r²SCAN gives Ca₄MnTe₅ (R-3m) a calculated smallest valence-to-conduction band separation at the same k-point of 1.80 eV.

r²SCAN predicts that SmMnCoSiC (C2/m) has an E_f of -0.5 eV/atom.